Simulation summary

hcp elemental thallium, r2SCAN lattice parameters and atomic positions
functional: r2SCAN + SOC + Boltzmann transport with a constant mean free path
remark: the same calculation in r2SCAN missed its lab check
ordinary R_H (B ∥ a, B → 0, 295 K): -0.337 ×10⁻¹⁰ m³/C
ordinary weak-field Hall coefficient at 295 K with the field along the c axis (negative for electron-like carriers): -0.478 ×10⁻¹⁰ m³/C
orientationally averaged weak-field ordinary Hall coefficient at 295 K: -0.384 ×10⁻¹⁰ m³/C

zincblende SiGe, vacant Si site next to B at the Si position, an ordered alloy, charge -1, spin 1, about Cs symmetry, nucleus: Si with 4 Ge at 2.40 to 2.43 Å, 5.74 Å from the atom with the most spin, mean of 2 alike
functional: r2SCAN on HSE06 geometries
spin density integrated over the atom's Voronoi cell: 0.057 electrons

diamond cubic elemental silicon (space group Fd-3m), interstitial C atom next to a substitutional Ga impurity, total spin moment of 0 μB in the +1 charge state and 1 μB in the 0 charge state, with a metastable structure in the 0 charge state
functional: HSE
remark: it has rearranged away from the named sites; other motions may carry the capture; one vibration describes it poorly; from an extrapolated curve; such barriers missed their lab check, and real ones can be far lower
activation barrier for capture of a hole at charge 0, Marcus model: 0.15 eV

ligand substitution [Ce(HO2)2(H2O)5]²⁺ + HO2⁻ ⇄ [Ce(HO2)3(H2O)4]⁺ + H2O in aqueous medium, ligand, in any protonation state: peroxide
functional: ωB97M-V/SMD//B3LYP-D4 with 12 explicit outer waters
remark: this method missed its lab check; the method's mean absolute error on like measurements is 1.8 log units
log10 of the complex formation constant at 25 °C: 8.1
standard Gibbs energy of reaction (Δ_rG°) at 25 °C: -46.3 kJ/mol

bare (0001) face of ruthenium, reaction Ru(chd)(CO)3 → Ru(chd)(CO)2* + CO* (Ru(chd)(CO)3 = tricarbonyl(1,3-cyclohexadiene)ruthenium) at a full inhibitor layer of acetic acid (bound by AcOH → C2H3O2* + ½ H2; 7.6 per nm²), 10 Pa gas pressure, 1.57 nm² cell
functional: transition-state theory on optB88-vdW//r2SCAN+rVV10
remark: not checked against measurements; a surface atom is drawn up, over an unknown barrier; from a constrained structure, not a true saddle; the inhibitors move aside, over an unknown barrier; the top may be a constrained point on the way into the layer; with estimated vibrations
log10 of the first-order rate constant for reaction of the adsorbed species, in s⁻¹, at 250 °C: -26.1

alpha-quartz silicon(IV) oxide (space group P3_221), vacant O site next to Sn at the Si position, charge -1, spin 1/2, about C1 symmetry, nucleus: Si with 3 O at 1.63 to 1.64 Å, 2.7 Å from the atom with the most spin
functional: DD-PBE0 on HSE06 geometries
spin density integrated over the atom's Voronoi cell: 0.309 electrons

gaseous tmeda, name: tetramethylethylenediamine
functional: ωB97M-V//ωB97X-D3(BJ)
ΔE_relax (cation, neutral geometry → cation geometry): -0.92 eV

a-Ga-Zn-O (cation ratio Ga:Zn = 1:1), Zn atom (neighbours O at 1.91, 1.91 and 1.93 Å; nearest metal Zn at 2.91 Å; 2.23 Å from the defect) at an O vacancy (charge +1; the missing O was bonded to 2 Ga and 1 Zn; nearest metals Ga at 1.8 Å, Zn at 2.2 Å, Ga at 2.9 Å, Zn at 2.9 Å and Ga at 3.2 Å)
functional: LAK on r2SCAN geometries
remark: not checked against measurements; a learned potential made the glass; the isotropic part lacks core polarization; this form is never the stable one in HSE06
contact hyperfine coupling to the Zn-67 nucleus: 21.5 MHz
smallest-magnitude principal component of the zinc-67 hyperfine interaction: 16.1 MHz
intermediate-magnitude principal value of the ⁶⁷Zn hyperfine tensor: 20.6 MHz
largest-magnitude ⁶⁷Zn A-tensor principal component: 27.9 MHz

CO on Se's site in free-standing monolayer 2H-MoSe2
functional: r2SCAN+rVV10 + SOC
remark: such values missed their lab check
donor level (0/+) above E_v: -0.28 eV
donor level (0/+) below E_c: 1.74 eV
position of the +1/0 defect transition level relative to E_vac: -5.76 eV
acceptor level (-/0) above E_v: 0.91 eV
acceptor level (-/0) below E_c: 0.55 eV
position of the 0/-1 defect transition level relative to E_vac: -4.57 eV

amorphous Ga2O3, reaction Ga-O + H2O → Ga-OH + H-O of one molecule with one Ga-O bond, at one 1.84 Å bond picked as typical, with the attacked Ga bonded to 4 O, and the leaving O to 3 Ga at angles of 114° and 114° to the bond
functional: r2SCAN+rVV10
remark: not checked against measurements; a learned potential made the glass; other bonds change too; the search is unsure in glasses with a metal
encounter complex energy relative to the infinitely separated molecule and glass: 0.35 eV

the gas-phase reaction Zn(OMe)2 → ZnH(OMe) + HCHO
functional: transition-state theory on ωB97M-V//PBE0-D3(BJ)
remark: not checked against measurements
log10 k_uni (s⁻¹) in the high-pressure limit at 200 °C: -4.6
log10 k_uni (s⁻¹) in the high-pressure limit at 300 °C: -1.5
log10 k_uni (s⁻¹) in the high-pressure limit at 400 °C: 0.7

RhCl(CO)2/Rh(211)
functional: rev-vdW-DF2
remark: some starts fell apart, so it may be short-lived
adsorption-induced change in zero-point energy: -0.04 eV
Bader charge on the adsorbate (net): -0.57 e
work function change upon adsorption at one adsorbate per 1.07 nm²: 0.53 eV
ω_max of the adsorbate (harmonic): 1831 cm^-1